First-principles data

amorphous InGaZnO4 (cooled at 3 K/ps), Zn atom (bonded to 4 O; 3.90 Å from the defect) at an O vacancy (charge 0; the missing O was bonded to 1 In, 1 Ga and 2 Zn; nearest metals In at 1.5 Å, Ga at 1.8 Å, Zn at 2.2 Å, Zn at 2.7 Å and Ga at 3.5 Å) by LAK on r²SCAN geometries (remark: such values missed their lab check; a learned potential made the glass; includes a lasting rearrangement of the glass) -> electric quadrupole interaction constant C_Q(⁶⁷Zn) 21.7 MHz